Formula, Symmetry, System, Theory, Result
BaY2Ag3, P4/mmm, "(110) surface, 10.5 Å film", LDA, work function 2.31 eV
Co2PtNi2, C2/m, -, PET-OMat-S (machine-learned potential), lowest q = 0 optical phonon frequency ν_opt (minus sign if imaginary) 150.9 cm-1
La5InSc2O12, P1, -, HSE06, volumetric mass density 5.746 g/cc; nearest-neighbor distance averaged over all atoms 2.196 angstrom; unit-cell edge length a 6.758 angstrom; unit-cell parameter b 6.834 angstrom; unit-cell parameter c 6.848 angstrom; mean bond length at the In site for 6-fold coordination 2.261 angstrom
Mg4Pt2GaSi, P-6m2, "(11-20) surface, 10.8 Å film", v2-sregTM, D(E) averaged from about 0.2 eV below to about 0.2 eV above EF 0.276 states/eV per atom